DFT results

orthorhombic RbTlAu2I4 in No. 23, (001) facet, 8.7 Å film | HISS+SOC | computed minimum direct band gap 3.521 eV